| formula | case | method | remark | segregation energy from a substitutional site in bulk CuAl2 (negative if bound) [eV] |
|---|---|---|---|---|
| S_Al substitutional defect at the Σ5 (310)[001] symmetric tilt GB in CuAl2 (θ) | one Al atom replaced by solute per 0.91 nm² of GB, 2.2 Å from the boundary plane | r2SCAN | not checked against measurements; the solute relaxes over 1 Å off that site | 0.02 |